Computed values

Compound; Space group; System; Theory; Remark; Result
TiAl (titanium monoaluminide); P4/mmm; site-exchange disorder, long-range order parameter 0.90, where 1 is ordered and 0 random; r2SCAN on PBEsol geometries; -; "g(E_F), electronic density of states per atom at the Fermi level 0.77 states/(eV atom); excess energy per atom over the defect-free crystal 0.031 eV atom⁻¹"
initially bare NiSi(010) surface (Pnma, shortest axis b) at an adsorbed H coverage of 21.3 nm⁻²; -; 1.13 nm² cell; r2SCAN+rVV10; "a rebuilt layer, which a real surface needn't reach; the starting surface has a lower form"; "mean Bader charge on the unmodified surface, lifted Si bonded to 4 added H 0.28 e; mean net Bader charge after modification, lifted surface Si atoms bonded to 4 added H atoms 2.40 e; mean interatomic distance r(Si–Ni) in the unmodified structure for back bonds that remain intact when surface Si binds 4 added H and is lifted 2.281 Å; mean intact Si–Ni back-bond length after modification for a raised surface Si atom bound to 4 added H 2.325 Å"
bare Al(111) slab; -; C atom (bonded to 3 H and O) of intact adsorbed MeOH, coverage 0.91 per nm²; RPBE ΔSCF on r2SCAN+rVV10 geometries; its lab check passed, but had no case like this; C 1s XPS peak position on a Fermi-referenced binding-energy scale calibrated with one measured line 287.06 eV
CuInP2S6-structured CuInP2S6 in the monolayer limit; -; in a form with the mobile ion in the middle plane, moved towards the phosphorus, on the polar form's lattice; DFT-r2SCAN; not checked against measurements; total energy minus that of the polar form 298.62 meV per 10-atom cell
Pca2₁ Hf0.5Zr0.5O2 with In on 6.25% and Ta on 6.25% of the cation sites; -; stress-free, one quasi-random Hf14Zr14In2Ta2O64 cell; HSE06 on r2SCAN+rVV10 geometries; not checked against measurements; calculated E_gap (counting any defect levels) 5.35 eV
indium gallium oxide (amorphous, 2 In per 1 Ga); -; "O atom (bonded to 1 In and 2 Ga; 3.33 Å from the defect) at interstitial H (charge -1; as a hydroxyl; nearest metals In at 2.4 Å, In at 2.6 Å, In at 2.7 Å, In at 2.8 Å and Ga at 3.1 Å)"; LAK on r2SCAN geometries; "such values missed their lab check; a learned potential made the glass; metals trap two of the electrons, and in HSE06 such forms are almost never as stable as charge +1"; ¹⁷O C_Q 4.68 MHz
decomposition of the BCl adsorbate to B and Cl adatoms on rhodium (111); -; -; rev-vdW-DF2; -; "transition-state B–Cl bond length for the bond being broken 2.25 Å; magnitude of the TS imaginary frequency with the slab atoms held fixed 139 cm⁻¹; q_ads(TS), net Bader charge 0.05 e; zero-point energy correction to the forward activation energy -0.02 eV"
non-crystalline In–Ga–Zn oxide with [In]:[Ga]:[Zn] = 2:1:1; -; Ga atom (bonded to 4 O at 1.81 to 1.89 Å), defect-free, quenched sample 4; LAK on r2SCAN geometries; "such values missed their lab check; a learned potential made the glass"; ⁷¹Ga quadrupole coupling constant (C_Q) 13.5 MHz
non-crystalline In–Ga–Zn oxide with [In]:[Ga]:[Zn] = 3:2:1; -; In atom (bonded to 5 O at 2.03 to 2.34 Å), defect-free, quenched sample 1; r2SCAN with semicore states; "such values missed their lab check, which had only other elements; a learned potential made the glass"; ¹¹⁵In C_Q 177 MHz
3C-carborundum; F-43m; Ru dopant on a C site (Ru_C), neutral; r2SCAN + T-matrix and Boltzmann transport; "this method missed its lab check; may not be converged in the phonon mesh"; "300 K lattice thermal conductivity at a defect density of 1E17 cm-3 502 W/m·K; κ_L at 300 K with 1 × 10¹⁸ defects/cm³ 484 W/m·K; phonon contribution to the thermal conductivity at 300 K with 1 × 10¹⁹ defects per cm³ 396 W/m·K; lattice thermal conductivity κ_L (300 K, 1e20 defects/cm³) 197 W/m·K"
adsorbed AlHI2 on Al-terminated Al3Ta(110); -; -; detailed balance with unit sticking on RPBE//rev-vdW-DF2; the same calculation in rev-vdW-DF2 missed its lab check on binding energies; "log10(k_des/s⁻¹) at 200 °C 0.2; log10(k_des/s⁻¹) at 300 °C 3.2; log10(k_des/s⁻¹) at 400 °C 5.2"
the aqueous cleavage of the Si-N bond of Si(NH2)3-NHSiH3 (a cluster model of silicon nitride) by water (helped by H2PO4⁻); -; 3 further explicit waters, etchant at 1 mol/L, associative path; LC-ωPBE-D3(BJ)/SMD//B3LYP-D4; this method missed its lab check; "ΔG_RC relative to isolated reactants (T = 25 °C) 5.7 kJ/mol; Gibbs free energy of the first transition state (Si-O bond formation) relative to the separated reactants at 25 °C 28.3 kJ/mol; Gibbs free energy of the first intermediate (adduct) relative to the separated reactants at 25 °C 0.2 kJ/mol; Gibbs free energy of the second transition state (H transfer) relative to the separated reactants at 25 °C 1.6 kJ/mol; Gibbs free energy of the second intermediate (adduct) relative to the separated reactants at 25 °C -19.2 kJ/mol; Gibbs free energy of TS3 (H transfer) relative to the separated reactants at 25 °C -10.2 kJ/mol"
clean TiN(100); -; "reaction Ru(EtCp)2 → C14H17Ru* + H* (by C-H scission, on the surface's metal atoms; Ru(EtCp)2 = bis(ethylcyclopentadienyl)ruthenium) at a full inhibitor layer of thiophene (bound by thiophene → C4H3S* + ½ H2; 3.9 per nm²), less one molecule per cell,, 1.78 nm² cell, gas at 10 Pa"; transition-state theory on r2SCAN+rVV10; "not checked against measurements; from a constrained structure, not a true saddle; with estimated vibrations"; "Arrhenius activation energy at 250 °C, relative to the adsorbed state 1.15 eV; log10 of the attempt frequency for reaction from the adsorbed state in s⁻¹ at 250 °C 13.5; log10 k_fwd (k_fwd in s⁻¹, adsorbed reactant) at 250 °C 2.4; log10 γ (γ = reaction probability per collision) at 250 °C -5.8"
gallium-doped Al0.75Sc0.25N, hexagonal BN-like polymorph with planarity enforced, 8.33% cation-site doping; -; clamped to the wurtzite phase's (0001) plane at +2% biaxial strain, one quasi-random Al32Sc12Ga4N48 cell; DFT-PBEsol; not checked against measurements; energy relative to the wurtzite film 145.4 meV per formula unit
NH2/NH-terminated amorphous Si3N4 (4.3 NH2/nm², 4.3 NH/nm²); -; reaction NH2* + phenol → OPh* + NH3, 1.16 nm² cell; r2SCAN+rVV10; "not checked against measurements; its edge-sharing tetrahedra may be unusually reactive; one patch of a glass that a learned potential made; the slab has a lower form"; "E(adsorbed products) − E(separated reactants) -1.25 eV; ΔE, separated reactants → separated products -0.73 eV; product desorption energy 0.51 eV"
gas-phase EI fragmentation pathway Ru(CO)(PH3) + e⁻ → [Ru(CO)]⁺ + PH3 + 2e⁻; -; -; r2SCAN-D4//ωB97X-D3(BJ); "not checked against measurements; a ground state's spin is unsure"; 0 K thermochemical threshold energy 9.16 eV
B–O bond scission by H3PO4(aq) in the B(OH)2-OSi(OH)3 cluster model of borosilicate glass; -; 3 further explicit waters, etchant at 1 mol/L, an alternative to the lowest path found, associative path; PBE0-D3(BJ)/SMD//B3LYP-D4; this method missed its lab check; ΔG‡ at 25 °C (maximum rise in G from the reactants or any prior minimum) 49.1 kJ/mol
appearance of Cl⁺ from gaseous OsOCl4 under electron impact (co-products: OsOCl3 + 2 e⁻); -; -; ωB97M-V//ωB97X-D3(BJ); not checked against measurements; 0 K thermochemical threshold energy 15.22 eV
TaN(100) (cubic, clean, distorted); -; "surface Ta atom (bonded to 5 N, and to C of the adsorbate; 0.6 Å below the adsorbate-free surface's top heavy atom; one of 2 alike) beside intact adsorbed acetylacetone (enol), coverage 0.65 per nm²"; RPBE ΔSCF on r2SCAN+rVV10 geometries; "its lab check passed, but had no case like this; the thin slab distorts; the surface is metastable, as it has a lower form; the slab is probably too thin, so it may be 0.4 eV off; at best metastable, as a reacted form is lower"; Ta 4f7/2 relative binding energy (substrate line set to zero) -0.26 eV
α-Al2O3(0001)-supported In_6 cluster (bare support); -; unreacted with the surface; rev-vdW-DF2; "the same calculation in r2SCAN+rVV10 missed its lab check; the flat form isn't level"; energy of the heaped or upright form less the flat-lying form 0.17 eV
acetic acid adsorbed on bare rutile TiO2(110); -; coverage 0.87 per nm², reacted: split into C2H3O2 (on Ti) and H (on O), 1 O-H bond opened; RPBE-D3//r2SCAN+rVV10; "depends on the slab's thickness; other products may be lower"; energy of reactive adsorption from the gas phase, negative for exothermic adsorption -1.64 eV
H-terminated Si(110) (apart from the reaction site); -; band of the Si-H stretch of SiH bonded to three Si (one mode per cell) at the reacting site after the step SiH3* → SiH* + H2(g) (at two bonded surface atoms (Ge-SiH3 and Ge-H)), 1.3 nm² cell; r2SCAN+rVV10; the product may have lower forms; "d_avg of the bonds involved in the stretching mode 1.492 Å; bond-parallel Cartesian force constant k_∥ between the two bonded atoms 16.0 eV/Å²"
gas-phase ion-pair dissociation e⁻ + AlBrI → AlBr⁺ + I⁻ + e⁻; -; -; B2GP-PLYP-D3(BJ)//ωB97X-D3(BJ); not checked against measurements; 0 K thermochemical threshold energy 7.68 eV
a-InGaZnO4; -; "O atom (bonded to 2 In, 1 Ga and 1 Zn; 3.08 Å from the defect) at an O vacancy holding two H (charge +2; as one H on metal and a hydroxyl; the missing O was bonded to 3 In and 1 Zn; nearest metals In at 2.0 Å, In at 2.3 Å, In at 2.4 Å, Zn at 2.4 Å and Zn at 3.0 Å)"; HSE06 on r2SCAN geometries; "such values missed their lab check; a learned potential made the glass"; ¹⁷O C_Q -3.20 MHz